Simulation summary

* MoS3 (space group Imma): HSE06 volume 19.0 Å³ per atom
* ordered W1.5Mo1.5Al (space group P-4m2): SOGGA volume 15.1 Å³ per atom
* Ag2LiNbSe4 (space group P-42m): LAK volume 31.7 Å³ per atom
* In3PbSb3Sn2 (space group R3): AM05 volume 29.3 Å³ per atom